Calculated properties

Within r2SCAN+rVV10 and r2SCAN, tetragonal AgCu2NbSe4 [#111] is found to have a largest shear thickness coupling k2 of 0.8 %, a largest clamped film e31f of 0.13 C/m² and a largest harvesting figure of 0.28 GPa.